Simulation summary

Calculations on V3SiC [Cmcm, No. 63] with r²SCAN+rVV10 yield a formation energy of -0.65 eV per atom.